Simulation summary

* solution equilibrium [Sn(H2O)5]^2+ + C10H12N2O8^4- <=> [Sn(C10H12N2O8)]^2- + 5 H2O (water as solvent), ligand, in any protonation state: ethylenediaminetetraacetate: r2SCAN-D4/SMD//B3LYP-D4 with 12 explicit outer waters (remark: the same calculation in ωB97M-V/SMD missed its lab check; the method's mean absolute error on like measurements is 2.9 log units) binding constant expressed as log10 K at 25 °C 31.1
* the aqueous equilibrium [Pt(C2H8N2)(H2O)2]²⁺ + C2H8N2 ⇌ [Pt(C2H8N2)2]²⁺ + 2 H2O, ligand, in any protonation state: ethylenediamine: LC-ωPBE-D3(BJ)/SMD//B3LYP-D4 with no outer waters (remark: the same calculation in ωB97M-V/SMD missed its lab check; the method's mean absolute error on like measurements is 10.4 log units) binding constant expressed as log10 K at 25 °C 31.8